Q: What does r²SCANh give for MnAl2Te4 (I-42m)?
A: The formation energy is -0.64 eV per atom.

Task: estimate the DFT-r2SCAN result for Ta3MoB4 (Pmm2).
Answer: formation energy -0.80 eV per atom

Q: What does r²SCAN+U give for Na2CrF4 (P4/mmm)?
A: The calculated least direct gap is 2.85 eV.

Q: What does r²SCAN+U give for Nd2FeAlO6 (P21/m) (remark: 4f moments left out)?
A: The largest atomic moment is 3.94 μB, the magnetisation is 0.00 T and the lead of parallel spins over the best other order is -97 meV per magnetic atom.